Computed values

compound	system	functional	remark	standard Gibbs energy change at 25 °C [kJ/mol]
the aqueous conversion of [TaO(H3SiO4)(OH)3(H2O)]⁻ (distorted octahedral, singlet, ligand bound by 1 O, protonated at O ×3) to [TaO(H3SiO4)(OH)3]⁻ (square pyramidal, singlet, ligand bound by 1 O, protonated at O ×3)	balanced by liquid water; ligand, in any protonation state: silicate	r2SCAN-D4/SMD//B3LYP-D4 with no outer waters	not checked against measurements	5.4
aqueous conversion of [Ti(C7H4O3)(OH)2(H2O)2] (distorted octahedral, singlet, ligand bound by 1 carboxyl O and 1 phenolic O) to [Ti(C7H5O3)(OH)3] (trigonal bipyramidal, singlet, ligand bound by 1 carboxyl O and 1 phenolic O, protonated at carboxyl O)	balanced by liquid water; ligand, in any protonation state: salicylate	PBE0-D3(BJ)/SMD//B3LYP-D4 with no outer waters	not checked against measurements	4.3
the aqueous conversion of [MoO2(HPO4)(OH)(H2O)2]⁻ (distorted octahedral, singlet, ligand bound by 1 phosphoryl O, protonated at phosphoryl O) to [MoO2(HPO4)(OH)(H2O)]⁻ (octahedral, singlet, ligand bound by 2 phosphoryl O, protonated at phosphoryl O)	balanced by liquid water; ligand, in any protonation state: phosphate	r2SCAN-D4/SMD//B3LYP-D4 with no outer waters	not checked against measurements	-0.8
aqueous conversion of H2P2O7²⁻ (singlet, protonated at phosphoryl O ×2) to H2P2O7²⁻ (singlet, closed by a hydrogen bond from an acidic OH to another of its oxygens, protonated at phosphoryl O ×2)	ligand, in any protonation state: pyrophosphate	LC-ωPBE-D3(BJ)/SMD//B3LYP-D4 with no outer waters	not checked against measurements	-12.5